Crystal & Functional & Remark & Log10 of the rate per molecule in s⁻¹ under 100 Pa of the co-reactant (200 °C) & Log10 of the rate per molecule in s⁻¹ under 100 Pa of the co-reactant (300 °C) & Log10 of the rate per molecule in s⁻¹ under 100 Pa of the co-reactant (400 °C) \\
\hline
the gas-phase reaction Zr(MeCp)2Me(OMe) + NH3 → Zr(MeCp)2(NH2)(OMe) + CH4 & transition-state theory on ωB97M(2)//PBE0-D3(BJ) & not checked against measurements; the barrier from the reactants' complex may be much higher & -8.6 & -6.7 & -5.3 \\